Simulation summary

In₃P₂As (100) (space group Imm2, No. 44) (8.4 Å film) was studied in PBE0, where its electron affinity (EA) equals 3.39 eV.
RhCo₂ (001) (space group Immm, No. 71) (3.8 Å film) was studied in DFT (PBEsol), where its workfunction equals 4.38 eV.